Q: What does PBEsol give for Sc6Ni3RhCo2 (space group Immm)?
A: The bulk modulus is 129 GPa.

Task: estimate the r2SCAN result for B11 TiAu (space group P4/nmm).
Answer: resistivity from phonons at 300 K (in the basal plane) 12.86 μΩ cm, resistivity from phonons at 300 K (along c) 32.75 μΩ cm, electron-phonon coupling constant λ 0.247 and electrons' mean free path at 300 K 8.931 nm